DFT results

r²SCAN+rVV10//rev-vdW-DF2 run on chlorine transfer from adsorbed SiClI2 to the Si-terminated TiSi(210) surface (b < c < a setting) to form adsorbed SiI2 (remark: the same calculation in rev-vdW-DF2 missed its lab check; only an estimate, as no saddle converged) finished: activation barrier from the adsorbed reactant = 0.23 eV